| Compound | Case | Method | Remark | Orders of magnitude by which uptake on W(110) is faster than on SiO2 at 150 °C | Orders of magnitude by which uptake on W(110) is faster than on SiO2 at 250 °C |
|---|---|---|---|---|---|
| bare W(110) as against amorphous SiO2 with 4.1 × 10¹⁴ OH/cm² | initial uptake of bis(cyclopentadienyl)dimethylhafnium after the inhibitor (dimethylamino)trimethylsilane (100 Pa; a full layer wherever it stays), 10 Pa precursor partial pressure | transition-state theory on r2SCAN+rVV10 (no better than guessing on published processes) | this method missed its lab check on sticking probabilities; first steps on ideal surfaces, not a film's selectivity; one patch of a glass that a learned potential made; the slab has a lower form; this approach missed its lab check on selectivity; uptake on SiO2 is rough; uptake on W(110) is rough | 7.4 | 5.5 |